Calculated properties

Calculations on a substitutional indium impurity at the magnesium site (site 2 of 3) in Mg7Sb (P-6m2) (substitution level 1/42) with mBEEF yield a D(E) averaged from about 0.4 eV below to about 0.4 eV above EF of 0.352 states/eV per atom.
Calculations on Ca2AgAuPb4 (P-4m2) with HISS yield a D(E) averaged from about 0.4 eV below to about 0.4 eV above EF of 0.373 states/eV per atom.
With PBEsol, we obtain for MgSc2Pd3 (P4/mmm) a D(E) averaged from about 0.4 eV below to about 0.4 eV above EF of 0.534 states/eV per atom.
Calculations on a substitutional gallium impurity at the copper site in Pt2CuAl (P4/mmm) (substitution level 1/8) with PBEsol yield a D(E) averaged from about 0.4 eV below to about 0.4 eV above EF of 0.218 states/eV per atom.